Simulation summary

Task: estimate the r²SCAN+SOC result for ZrGeTeSe₃ [Cmc2₁] (remark: The undoped crystal's own electrons and holes change the coefficient by 10 μV/K or more up to 10¹⁸ per cm³ at 600 K and up to 10¹⁹ at 900 K, and the second set's often at heavier doping and lower temperature too. Those values hang on the gap, and on giving electrons and holes the same relaxation time. r2SCAN usually makes a gap too narrow. HSE06 gives these bands a gap of 0.86 eV).
Answer: undoped Seebeck coefficient (c, 300 K) 281 μV/K, undoped Seebeck coefficient (c, 600 K) 162 μV/K and undoped Seebeck coefficient (c, 900 K) 130 μV/K

Q: What does HSE06+SOC give for electrons in PdAg2S [Cmcm]?
A: The Seebeck coefficient at 300 K (doping 1e+18 per cm³) is 2 μV/K, the Seebeck coefficient at 300 K (doping 1e+19 per cm³) is 2 μV/K, the Seebeck coefficient at 300 K (doping 1e+20 per cm³) is 2 μV/K and the Seebeck coefficient at 300 K (doping 1e+21 per cm³) is -11 μV/K.

Task: estimate the r²SCAN+U result for MnPtSbO₆ [C2/c] (evaluated at temperature T = 300 K).
Answer: cubic forces at classical thermal displacements percent of harmonic 14, four phonon percent of heat carrying phonons scattering 3 and tunnelling percent of conductivity 3

Task: estimate the r²SCAN+rVV10 result for barium oxide (BaO) [P6₃/mmc] (evaluated at temperature T = 300 K).
Answer: median free path (heat carriers) 33 nm, median speed (heat carriers) 2.2 km/s and median lifetime (heat carriers) 12 ps